Computed values

We ran harmonic transition-state theory on optB88-vdW//rev-vdW-DF2 on the reaction ZrI2* → ZrI* + I* on Si-terminated ZrSi2(021) (axes c < a < b) (remark: the same calculation in rev-vdW-DF2 missed its lab check on barriers) and found that its log10(k_1/s⁻¹), forward step, T = 200 °C is 6.2, its log10(k_1/s⁻¹), forward step, T = 300 °C is 7.3, its log10(k_1/s⁻¹), forward step, T = 400 °C is 8.0 and its log10(k_rev/s⁻¹) at 300 °C, per site at unit coverages is 7.9.

We ran harmonic transition-state theory on RPBE//rev-vdW-DF2 on the surface reaction RhCl(PF3)2* + AlH2* ⟶ Rh(PF3)2* + AlH2Cl* on the Al/Rh-terminated RhAl(110) slab (remark: the barrier may be far too high, as the path may not begin at the reactant's lowest pose; no saddle was found on the path) and found that its log10 of the forward rate constant in site⁻¹ s⁻¹ at 200 °C and unit coverages is 4.8, its log10 of the forward rate constant in site⁻¹ s⁻¹ at 300 °C and unit coverages is 6.3, its log10 of the forward rate constant in site⁻¹ s⁻¹ at 400 °C and unit coverages is 7.4 and its log10(k_rev/s⁻¹) at 300 °C, per site at unit coverages is -8.7.

When interstitial Tc in diamond cubic Si (Fd-3m) (in its lowest form at each charge) is calculated with DFT (r2SCAN), the (+1/0) charge transition level above the VBM is 0.37 eV, the pressure derivative of the (+1/0) level position above the valence-band maximum is -7 meV/GPa and the pressure coefficient of the (+1/0) transition level relative to the conduction band, as depth below the CBM is -10 meV/GPa.

When vacancies created by randomly removing Pt atoms in Al3Pt2 (P-3m1, #164) (c = 6.0/100 per lattice site, or 15% relative to Pt sites only, static ions, directional average) is calculated with PBEsol + Kubo-Greenwood (remark: not checked against measurements; over 15% unsure, as the sampled cells differ; spin-orbit coupling, which is left out, would probably raise it), the residual resistivity ρ_0 is 57.1 μΩ-cm and the residual electrical resistivity normalized by defect concentration is 9.5 μΩ cm per % of sites.